DFT results

CsGeS3 (space group #2)
functional: LDA
orientationally averaged effective hole mass (harmonic average): 1.973 m_0

Ca5Pt4 (space group #12), ε_biax = +2.25% in the (001) plane
functional: SevenNet-0 (machine-learned potential)
strain-induced change in total energy: 4.387 meV atom⁻¹
average in-plane stress (tensile positive): 1.310 GPa

CdAl2Te4 (space group #111)
functional: LDA
remark: without LO-TO splitting
ω_max(Γ): 349 cm^-1

Cs2IrF6 (space group #225), ε_biax = +1% in the (111) plane
functional: r²SCAN
remark: doubtful
DOS within ~0.2 eV of EF: 0.913 states/eV per atom
strain-induced change in total energy: 0.029 meV atom⁻¹